MgAg2Sc (Fm-3m) by PBE -> density 6.119 g/cm³, mean distance to the nearest neighbour 2.929 Å, lattice constant a 6.763 Å, mean distance from the Sc site to its 8 nearest neighbours 2.929 Å